Calculated properties

BiIn3S6 (space group P21/m), (010) surface, 3.9 Å film / HSE06 / IP: 6.77 eV
Ga3As2N (space group No. 36) / r²SCAN / average nearest-neighbor distance around As (CN = 4): 2.446 Å
Pb3S2Te (space group C2/c) / LDA (remark: doubtful) / conduction-band effective mass: 0.13 mₑ
CoNiB2 (space group No. 26) / PBEsol / formation energy: -0.38 eV per atom
Al7PAs6 (space group No. 160), neutral arsenic monovacancy (site 6 of 6), 42 atoms per supercell / r²SCAN / net μ_spin per cell: 1 μB / largest on-site spin moment: 0.086 μB
BaZn2AlSn (space group No. 107) / r²SCAN / volume: 24.1 A^3/atom
Ag3BrI2(010) slab (space group No. 44), 20.2 Å thick film / HSEsol / conduction band minimum below the vacuum level: 4.11 eV
Mg3Zn3S4Se2 (space group No. 156), phosphorus dopant on a sulfur site (site 3 of 4), doped with 6.25% phosphorus / HSE12 (remark: doubtful: the run may have ended in a false, metastable or unconverged electronic or spin state) / calculated maximum gap around the Fermi energy: 3.227 eV / net μ_spin per cell: 0.000 μB / largest on-site spin moment: 0.000 μB